Formula & Symmetry & Case & Theory & Result \\
\hline
bare Cu(111) surface & - & B atom (bonded to 3 H, and to 3 Cu of the surface) of intact adsorbed BH3, surface concentration Γ = 1.14 nm⁻² & r²SCAN+rVV10 & internuclear distance of the boron-hydrogen bond 1.24 Å; distance from adsorbate B to the bonded surface Cu atom 2.11 Å; height along the surface normal, measured from the adsorbate-free slab's topmost heavy atom 1.6 Å \\
diamond-cubic Ge & Fd-3m & B on Ge's site next to interstitial H, at the measured lattice, charge 0, C3v symmetry & DFT-r2SCAN & B-H bond distance at the defect in the 64-site cell with one k-point 1.300 Å; total magnetic moment (spin contribution) 0 μB \\